compound & system & method & ionization energy [eV] \\
\hline
tellurium trioxide (TeO$_{3}$) & N$_{\mathrm{O}}$ center in a sheet, sublattice concentration 1/24 & HSE & 9.77 \\